At the derived from first-order quasi-harmonic phonons in HSE06 (with r2SCAN's k-mesh correction) level, CaF2 (Fm-3m) shows a HSE06 mismatch in average coefficient of linear thermal expansion at 300 K against a target of 17 × 10⁻⁶/K of 3.73 10⁻⁶/K.
According to derived from first-order quasi-harmonic phonons in HSE06 (with r2SCAN's k-mesh correction), cubic lanthanum sesquioxide has a HSE06 mismatch in average coefficient of linear thermal expansion at 300 K against a target of 17 × 10⁻⁶/K of 9.08 10⁻⁶/K.
At the derived from first-order quasi-harmonic phonons in HSE06 (with r2SCAN's k-mesh correction) level, CdAlSbTe (R3m) shows a HSE06 mismatch in average coefficient of linear thermal expansion at 300 K against a target of 17 × 10⁻⁶/K of 11.55 10⁻⁶/K.
At the derived from first-order quasi-harmonic phonons in HSE06 (with r2SCAN's k-mesh correction) level, YbBr2 (Pnnm) shows a HSE06 mismatch in average coefficient of linear thermal expansion at 300 K against a target of 17 × 10⁻⁶/K of 6.30 10⁻⁶/K.
At the derived from first-order quasi-harmonic phonons in HSE06 (with r2SCAN's k-mesh correction) level, double perovskite lanthanum zinc titanate shows a HSE06 mismatch in average coefficient of linear thermal expansion at 300 K against a target of 17 × 10⁻⁶/K of 7.45 10⁻⁶/K.
At the derived from first-order quasi-harmonic phonons in HSE06 (with r2SCAN's k-mesh correction) level, La3ScO6 (R-3) shows a HSE06 mismatch in average coefficient of linear thermal expansion at 300 K against a target of 17 × 10⁻⁶/K of 9.15 10⁻⁶/K.